| Formula | Space group | System | Functional | Remark | Result |
|---|---|---|---|---|---|
| ordered Hf$_{0.875}$Ti$_{0.125}$C | P4/mmm | neutral interstitial O atom, 32-atom host supercell, chemical potentials taken from the elemental phases | MACE-MPA-0 (machine-learned potential) | - | energy of formation 0.1 eV |
| Pd$_{4}$Bi$_{4}$TeSe$_{3}$ | R3 | - | DFT (PBEsol) | - | ΔH$_{f}$ -0.4 eV per atom |
| WAlO$_{4}$ | Cmmm | Mo-on-W substitution, substitution level 1/4 | N12 | doubtful: the cell's symmetry or starting geometry may have kept it from a lower structure | density of states N(E) averaged over approximately E$_{F}$ ± 0.4 eV 0.221 states/eV per atom |
| Sc$_{6}$RuTeSe | P$\bar{6}$ | - | DFT (r2SCAN) | - | mass per unit volume 5.040 g/cm³; average nearest-neighbor distance ⟨d$_{NN}$⟩ 2.813 angstrom; unit-cell parameter a 7.607 angstrom; unit cell dimension c 3.796 angstrom; mean interatomic distance between selenium and its 9 nearest neighbouring atoms 2.941 angstrom; mean interatomic distance between tellurium and its 9 nearest neighbouring atoms 3.038 angstrom |